First-principles data

r2SCAN gives MnCoP$_2$ in #26 a magnetic moment of 0.00 μB/atom.
PBE0, of the electrons alone, at long wavelengths gives ScAlO$_3$ perovskite a birefringence of 0.046 and a refractive index of 1.964.
r2SCAN predicts that the Ta$_4$C$_2$N(0001) surface in #166 has a work function of 5.15 eV.
r2SCAN predicts that Ca$_3$Ag$_2$Al$_7$ in #166 has a shear modulus of 46 GPa and a Young's modulus of 114 GPa.
r2SCAN predicts that TiSb$_{12}$O$_{20}$ in #197 has a density of 6.09 g/cm³, an energy above competing phases of 83 meV/atom and a cohesive energy of 4.29 eV/atom.
r2SCAN, for the best-conducting or the mean polarisation predicts that δ-HfN has an energy of the lowest plasmon for the best-conducting or the mean polarisation of 3.57 eV.
r2SCAN predicts that chalcopyrite CdSiAs$_2$ in #122 has a static dielectric constant of 13.8.
r2SCAN gives Sc3Rh4Zn in R-3m a density of 8.13 g/cm³, an energy above competing phases of 5 meV/atom, a cohesive energy of 5.38 eV/atom and a states at Fermi level of 0.27 per eV per atom.